Computed values

At the r2SCAN+rVV10 level, interstitial B in cristobalite-like GeSe2 (space group I-42d) shows a nearest-neighbor B-Se distance (charge state -3) of 2.00 angstrom.